gas-phase reaction GeHBr3 → GeBr3 + H by a collision-limit estimate on ωB97M(2)//PBE0-D3(BJ) (remark: not checked against measurements) => log10 of an upper bound on the high-pressure rate constant in s⁻¹ at 200 °C -18.3, log10 of an upper bound on the high-pressure rate constant in s⁻¹ at 300 °C -12.2, log10 of an upper bound on the high-pressure rate constant in s⁻¹ at 400 °C -7.9